According to r2SCAN, NbPd$_4$ (I4/m, No. 87) has a V/N of 15 A^3/atom.

According to HSE06, the Pt$_3$Ag$_7$ (110) surface (Pmm2, No. 25) (4.6 Å thick layer) (remark: doubtful) has a DOS within ~0.2 eV of E$_F$ of 0.371 states/eV per atom.